DFT results

Crystal; Case; Functional; Remark; Result
glassy Ga2O3; "Ga atom (bonded to 4 O; 3.42 Å from the defect) at an O vacancy holding two H (charge +2; as one H on metal and a hydroxyl; the missing O was bonded to 3 Ga; nearest metals Ga at 1.8 Å, Ga at 1.8 Å, Ga at 2.6 Å, Ga at 3.1 Å and Ga at 3.5 Å)"; r2SCAN; "such values missed their lab check; a learned potential made the glass"; "⁷¹Ga quadrupolar coupling constant C_Q -21.7 MHz; quadrupolar asymmetry 0.82"
gallium zinc oxide (amorphous, 1 Ga per 2 Zn); "Ga atom (bonded to 4 O; 3.03 Å from the defect) at an O vacancy (charge +2; the missing O was bonded to 4 Zn; nearest metals Zn at 2.1 Å, Zn at 2.4 Å, Zn at 2.5 Å, Zn at 2.9 Å and Ga at 3.0 Å)"; LAK on r2SCAN geometries; "such values missed their lab check; a learned potential made the glass; includes a lasting rearrangement of the glass"; ⁷¹Ga quadrupolar coupling constant C_Q 7.9 MHz
amorphous In-Ga-Zn-O (In:Ga:Zn = 1:3:6); "Ga atom (bonded to 4 O; 2.53 Å from the defect) at interstitial H (charge -1; as H on metal; nearest metals Ga at 1.6 Å, Zn at 1.9 Å, Ga at 2.5 Å, Zn at 3.2 Å and Zn at 3.5 Å)"; LAK on r2SCAN geometries; "such values missed their lab check; a learned potential made the glass; usually not the lowest form at this charge"; ⁷¹Ga quadrupolar coupling constant C_Q 12.6 MHz
amorphous Ga-Zn oxide (Ga:Zn = 5:1); Ga atom (bonded to 5 O at 1.85 to 2.13 Å), defect-free, quenched sample 1; HSE06 on r2SCAN geometries; "such values missed their lab check; a learned potential made the glass"; ⁷¹Ga quadrupolar coupling constant C_Q 13.3 MHz
indium gallium oxide (amorphous, 2 In per 1 Ga); "Ga atom (bonded to 5 O; to 6 O without the defect; 2.09 Å from the defect) at an O vacancy (charge +2; the missing O was bonded to 3 In and 1 Ga; nearest metals Ga at 2.1 Å, In at 2.2 Å, In at 2.6 Å, In at 2.6 Å and Ga at 3.3 Å)"; HSE06 on r2SCAN geometries; "such values missed their lab check; a learned potential made the glass"; ⁷¹Ga quadrupolar coupling constant C_Q -17.1 MHz
amorphous In-Ga-Zn oxide (In:Ga:Zn = 2:3:1); "Ga atom (neighbours O at 1.81, 1.86 and 1.88 Å; H at 1.60 Å; nearest metal Zn at 3.06 Å; 1.6 Å from the defect) at an O vacancy holding one H (charge +1; as H on metal; the missing O was bonded to 2 In, 1 Ga and 1 Zn; nearest metals Ga at 1.8 Å, In at 2.1 Å, Zn at 2.5 Å, In at 2.5 Å and In at 3.6 Å)"; LAK on r2SCAN geometries; "such values missed their lab check; a learned potential made the glass"; "⁷¹Ga quadrupolar coupling constant C_Q -13.7 MHz; quadrupolar asymmetry 0.86"
glassy InGaZnO4; "Ga atom (bonded to 4 O; 3.10 Å from the defect) at an O vacancy holding two H (charge +2; as one H on metal and a hydroxyl; the missing O was bonded to 2 Ga and 1 Zn; nearest metals Ga at 2.0 Å, Zn at 2.1 Å, Ga at 2.5 Å, Ga at 3.1 Å and In at 3.4 Å)"; HSE06 on r2SCAN geometries; "such values missed their lab check; a learned potential made the glass"; ⁷¹Ga quadrupolar coupling constant C_Q -17.5 MHz
amorphous In-Ga-Zn oxide (In:Ga:Zn = 2:2:1); "Ga atom (bonded to 4 O; 2.32 Å from the defect) at interstitial H (charge +1; as a hydroxyl; nearest metals Ga at 2.3 Å, Ga at 2.5 Å, Ga at 2.6 Å, In at 2.7 Å and In at 3.5 Å)"; r2SCAN; "such values missed their lab check; a learned potential made the glass; includes a lasting rearrangement of the glass"; "⁷¹Ga quadrupolar coupling constant C_Q 14.4 MHz; quadrupolar asymmetry 0.54"